{"formula": "alpha-Ge", "case": "Li_Ge, q = -1, 2 unpaired spins", "xc": "DFT-PBEsol", "remark": "rough, as its electronic state depends on the k-points", "shortest Li–Ge distance around Li (×3) [Å]": 2.37, "4th shortest Li–Ge interatomic distance [Å]": 2.41}